| formula | system | functional | remark | reaction enthalpy at 298 K [eV] |
|---|---|---|---|---|
| reaction Ru(CH2CHCH2)2(cod)(g) + 39 O3(g) → Ru(s) + 14 CO2(g) + 39 O2(g) + 11 H2O(g) | cod: 1,5-cyclooctadiene | ωB97M-V with measured sublimation enthalpies | this method missed its lab check | -159.30 |
| the reaction Rh(acac)(cod)(g) + 3/4 AlH3(N(CH3)3)(g) → Rh(s) + 3/4 AlH3(g) + CH2CO(g) + 23/4 C2H4(g) + 3/4 HCN(g) + CO(g) | acac: acetylacetonate, cod: 1,5-cyclooctadiene | CCSD(T) with measured sublimation enthalpies | - | 6.58 |
| reaction Mo(PhMe)2(g) + 6 CH3CH2OH(g) → Mo(s) + 6 CH3CHO(g) + 7 C2H4(g) | - | ωB97M-V with measured sublimation enthalpies | this method missed its lab check | 5.20 |
| the reaction IrH(PF3)4(g) + 2 O2(g) → Ir(s) + 4 POF3(g) + 1/2 H2(g) | - | ωB97M(2) with measured sublimation enthalpies | the same calculation in ωB97M-V missed its lab check | -8.75 |
| reaction Ni(CH₂CHCH₂)₂(g) + 6 SiH₂I₂(g) → NiSi₂(s) + 4 SiHI₃(g) + 2 CH₃CHCH₂(g) + 3 H₂(g) | - | ωB97M-V with measured sublimation enthalpies and rev-vdW-DF2's formation energy of the solid | this method missed its lab check | -3.59 |
| reaction WCl₆(g) + 5/3 Si₃H₈(g) → WSi₂(s) + 3 SiCl₂(g) + 20/3 H₂(g), per WCl₆ consumed | - | ωB97M(2) with measured sublimation enthalpies and rev-vdW-DF2's formation energy of the solid | the same calculation in ωB97M-V missed its lab check | -1.74 |
| the reaction MoCl4(g) + 3 SiH4(g) → MoSi2(s) + SiCl4(g) + 6 H2(g) | - | CCSD(T) with measured sublimation enthalpies and rev-vdW-DF2's formation energy of the solid | - | -5.77 |
| reaction 9/2 [Cu(Me-amd)]2(g) + 13 Al(CH3)3(g) → Cu9Al4(s) + 9 Al(Me-amd)(CH3)2(g) + 21 CH3(g) | Me-amd: N,N'-dimethylacetamidinate | ωB97M(2) with measured sublimation enthalpies and rev-vdW-DF2's formation energy of the solid | the same calculation in ωB97M-V missed its lab check | 19.01 |